Simulation summary

Compound; Symmetry; System; Functional; Volume per atom [Å3/atom]
Tl2NbO3F; I4mm; -1.5% uniaxial strain along [100]; PBEsol; 16.5
rhombohedral HfZr7C4As; R3m, No. 160; -; LDA; 17.0
monoclinic W3Se3S2Te; Cm, No. 8; -; r²SCAN+D3(BJ); 20.5
Hf2Ti2In2AlGa; Pmm2; -; r²SCAN; 18.6